Computed values

GGA-PBEsol gives hexagonal YGaAlN$_{3}$ (space group P6$_{3}$mc, hexagonal) a direction-averaged n(0) of 2.534 and an optical birefringence (extraordinary minus ordinary) of -0.129.
HSE06 gives hexagonal NaBeP (space group P-6m2, hexagonal) a lowest zone-centre optic mode frequency (negative when imaginary) of 147.0 cm^-1.
HISS gives TlSe-type InGaTe$_{2}$ ((110) in-plane biaxial strain of -1%) a volume per atom of 30.2 Å3/atom.
DD-r²SCANH+SOC gives monoclinic SrPb$_{2}$O$_{2}$I$_{2}$ (space group C2/m, monoclinic) a computed bandgap energy of 3.74 eV.
SevenNet-0+D3(BJ) (machine-learned potential) gives monoclinic SbS$_{2}$ (space group C2/m, monoclinic) a lowest zone-centre optic mode frequency (negative when imaginary) of 26.67 cm^-1.
LDA gives orthorhombic MnTe (space group Cmc2$_{1}$, orthorhombic) ([100] axis strained uniaxially by +2.4%) a total magnetic moment per atom of 0.00 μB/atom.
GGA-PBEsol predicts that orthorhombic YGa (space group Cmcm, orthorhombic) (remark: without LO-TO splitting) has a highest phonon wavenumber at q = 0 (without LO–TO splitting) of 204 cm^-1.
HISS gives Ga4N3As (space group Cm) a volume per atom of 13.6 Å3/atom.
GGA-PBEsol predicts that trigonal TiMoHfC$_{3}$ (space group P3m1, trigonal) has a lowest zone-centre optic mode frequency (negative when imaginary) of 55.58 cm^-1.
vdW-DF-cx predicts that tetragonal ZrRuAg$_{2}$ (space group P4/mmm, tetragonal) (remark: doubtful) has an average Fermi velocity of 4.860 10⁵ m/s.
optB88-vdW gives tetragonal YRh$_{2}$Sn (space group I4/mmm, tetragonal) an electronic DOS in a window of about ±0.2 eV centered on the Fermi energy of 0.426 states/eV per atom and an average Fermi velocity of 5.109 10⁵ m/s.
SevenNet-l3i5 (machine-learned potential) gives hexagonal Ti$_{3}$Ir$_{2}$NiAl$_{3}$ (space group P-62m, hexagonal) (remark: without LO-TO splitting) a highest phonon wavenumber at q = 0 (without LO–TO splitting) of 361 cm^-1.
rVV10 predicts that monoclinic ZrSnS$_{4}$ (space group P2/m, monoclinic) has a formation enthalpy of -1.04 eV atom⁻¹.
mBEEF gives rhombohedral Sc$_{3}$In$_{3}$AlN$_{7}$ (space group R3m, rhombohedral) (remark: doubtful: it includes the strain energy of another functional's geometry) a formation enthalpy of -0.93 eV atom⁻¹.
GGA-PBEsol predicts that monoclinic BaSr$_{3}$Sn$_{2}$Te$_{6}$ (space group Cm, monoclinic) has a formation enthalpy of -1.23 eV atom⁻¹.
r²SCAN predicts that orthorhombic GaAl$_{2}$N$_{3}$ (space group Imm2, orthorhombic) ((001) in-plane biaxial strain of +1%) has a longest N bond length in the first coordination shell of 1.967 Å and a (001) out-of-plane strain of -1.078 %.
r²SCAN predicts that monoclinic Cu$_{2}$Ga$_{2}$SeTe$_{3}$ (space group C2, monoclinic) ((001) biaxial strain, ε$_{∥}$ = -3.6%, ε$_{⊥}$ = 0) has an E$_{strain}$ of 30.61 meV/atom and a direction-averaged in-plane stress σ$_{ip}$ (positive for tension) of -5.714 GPa.
TPSS gives monoclinic KTl$_{2}$TaO$_{4}$ (space group Cm, monoclinic) (remark: doubtful: it includes the strain energy of another functional's geometry) a formation enthalpy of -1.81 eV atom⁻¹.
GGA-PBEsol predicts that tetragonal Ca$_{4}$AsSeSCl (space group I-4m2, tetragonal) ([100] axis strained uniaxially by -0.5%) has a lowest zone-centre optic mode frequency (negative when imaginary) of 89.39 cm^-1.
HSE06 gives alpha-Ga2O3 (space group R-3c) (-3.6% biaxial strain in the (10-10) plane) a computed bandgap energy of 4.92 eV. Experimentally, unstrained Ga2O3 (α, corundum, R-3c) has a band gap of 5.1 eV.
r²SCAN+SOC predicts that monoclinic Ga$_{2}$AlPAs$_{2}$ (space group Cm, monoclinic) has a computed bandgap energy of 1.71 eV.
GGA-PBEsol predicts that Ba2STe (space group R3m) has a formation enthalpy of -1.64 eV atom⁻¹.
SCAN gives trigonal W$_{2}$Si$_{3}$C$_{5}$ (space group P3m1, trigonal) (remark: doubtful: it includes the strain energy of another functional's geometry) a formation enthalpy of 0.20 eV atom⁻¹.
GW (G0W0@HSE06) gives AlB3N4 (space group P-4m2) (+1.5% uniaxial strain along [110]) a computed bandgap energy of 5.09 eV.
GGA-PBEsol predicts that Ti2WGe2Si4 (space group C222) has an elastic-constant Debye temperature T$_{D}$ of 598.1 K.
rVV10 predicts that AsSeCl (space group P21/m) (remark: without LO-TO splitting) has a highest phonon wavenumber at q = 0 (without LO–TO splitting) of 251 cm^-1.
MACE-MPA-0 (machine-learned potential) predicts that Ta5Pd (space group Cmmm) has a bulk elastic modulus of 209 GPa.
GGA-PBEsol gives Ca2PCl (space group R-3m) a single-crystal elastic constant C13 of 21.90 GPa, a single-crystal elastic constant C33 of 56.19 GPa, a single-crystal elastic constant C44 of 21.33 GPa, a Poisson's ratio (Voigt–Reuss–Hill average) of 0.246, a longitudinal wave speed c$_{L}$ in a polycrystal of 5.345 km/s and a transverse acoustic velocity v$_{T}$ in polycrystalline form of 3.100 km/s.
GGA-PBEsol gives rhombohedral FrRuCl$_{6}$ (space group R-3, rhombohedral) (remark: not the ground state) a formation enthalpy of -0.91 eV atom⁻¹.
r²SCAN predicts that tetragonal SrBrCl (space group P4/mmm, tetragonal) (m/n superlattice, m = 2, n = 2) has a direction-averaged lattice contribution to the thermal conductivity at 300 K of 1.476 W/mK, a basal-plane (⊥ c) lattice thermal conductivity at T = 300 K of 1.584 W/mK, a c-axis lattice thermal conductivity at 300 K of 1.259 W/mK and a directionally averaged lattice thermal conductivity at 300 K without isotope scattering of 1.478 W/mK.
r²SCAN+rVV10 gives triclinic In$_{2}$Ga$_{4}$NP$_{4}$As (space group P1, triclinic) ((100) in-plane biaxial strain of -0.5%) an E$_{strain}$ of 0.508 meV/atom and a direction-averaged in-plane stress σ$_{ip}$ (positive for tension) of -0.806 GPa.
AM05 gives orthorhombic BaCu$_{2}$HfS$_{4}$ (space group I222, orthorhombic) ([100] axis strained uniaxially by +1.2%) an E$_{strain}$ of 0.670 meV/atom and a uniaxial stress σ (positive in tension) of 0.779 GPa.